DFT results

Within HSE06, a Hf-on-Al substitution (Hf_Al) in normal spinel magnesium aluminate is found to have a distance from the Hf atom to its nearest neighbour, O (charge +1) of 2.06 Å, a displacement of the Hf atom from the lattice site (charge +1) of 0.00 Å, a distance from the Hf atom to its nearest neighbour, O (charge 0) of 2.07 Å, a displacement of the Hf atom from the lattice site (charge 0) of 0.01 Å, a distance from the Hf atom to its nearest neighbour, O (charge -1) of 2.13 Å and a displacement of the Hf atom from the lattice site (charge -1) of 0.26 Å.
A Hf-on-Ga substitution (Hf_Ga) in β-gallium oxide (C2/m) (4i Wyckoff site, 6 O neighbours, mean distance 2.00 Å) was studied in r2SCAN, where its distance from the Hf atom to its nearest neighbour, O (charge +1) equals 2.01 Å and its displacement of the Hf atom from the lattice site (charge +1) equals 0.07 Å.
A Hf-on-Bi substitution (Hf_Bi) in ferroelectric strontium bismuth tantalate was studied in HSE06, where its distance from the Hf atom to its nearest neighbour, O (charge +1) equals 1.95 Å and its displacement of the Hf atom from the lattice site (charge +1) equals 0.29 Å.
A Hf-on-Zr substitution (Hf_Zr) in tetragonal zirconia was studied in HSE06, where its distance from the Hf atom to its nearest neighbour, O (charge +2) equals 2.01 Å, its displacement of the Hf atom from the lattice site (charge +2) equals 0.29 Å, its distance from the Hf atom to its nearest neighbour, O (charge 0) equals 2.07 Å and its displacement of the Hf atom from the lattice site (charge 0) equals 0.00 Å.
Within r2SCAN, a Hf-on-W substitution (Hf_W) in tungsten trioxide (WO₃) (P2₁/c) (remark: this charge state isn't settled) is found to have a distance from the Hf atom to its nearest neighbour, O (charge +2) of 1.92 Å, a displacement of the Hf atom from the lattice site (charge +2) of 0.61 Å, a distance from the Hf atom to its nearest neighbour, O (charge +1) of 1.93 Å, a displacement of the Hf atom from the lattice site (charge +1) of 0.48 Å, a distance from the Hf atom to its nearest neighbour, O (charge -2) of 1.94 Å and a displacement of the Hf atom from the lattice site (charge -2) of 0.03 Å.